First-principles data

Q: What does rev-vdW-DF2 give for CH2C(O)CHC(CH)O on CO/Ru(0001) at a precoverage of 3.9 CO/nm² (1.02 nm² cell)?
A: The net Bader charge of the adsorbate is -1.21 e, the adsorption-induced work function change is -0.30 eV and the maximum harmonic vibrational wavenumber of the adsorbate is 3095 cm⁻¹.

Task: estimate the r2SCAN+rVV10 result for SiCl4 on non-crystalline SiO2 with 4.1 F per nm² (coverage 0.69 per nm², intact) (remark: one small patch, and a learned potential made the glass; the surface is metastable, as it has a lower form).
Answer: net Bader charge of the adsorbate 0.03 e and adsorption-induced change in vacuum level, ΔE_vac -0.05 eV

Q: What does rev-vdW-DF2 give for Ir(cyclo[CCH2CH2CHCHCH2CH2CH])(EtCp) adsorbed on Ir(211)?
A: The net Bader charge of the adsorbate is -0.27 e, the ΔΦ upon adsorption (1 adsorbate per 1.82 nm²) is -1.33 eV and the maximum harmonic vibrational wavenumber of the adsorbate is 3096 cm⁻¹.

Task: estimate the r2SCAN+rVV10 result for CO2(ads) on clean Mo(110) (coverage 0.89 per nm², intact) (remark: at best metastable, as a reacted form is lower in r2SCAN+rVV10).
Answer: net Bader charge of the adsorbate -1.53 e and work function change upon adsorption 0.20 eV